Calculated properties

r2SCAN molecular dynamics predicts that the recoil ejection of Br from the surface of Br-modified a-HfO2 (O → 2 Br, 0.8 per nm²), initially bare (PKA: Br with 2 Br–Hf bonds to the surface, depth from topmost atom: 0.40 Å, E_PKA = 6.696 eV, direction: outward normal, cell: 1.19 nm², temperature: 0 K, one trajectory) (remark: the fragment may still share charge with the slab where its flight was stopped; a learned potential made the glass) has an instantaneous restoring force experienced by Br at time 116.64 fs of 0.64 eV/Å and an instantaneous restoring force experienced by Br at time 140.64 fs of 0.40 eV/Å.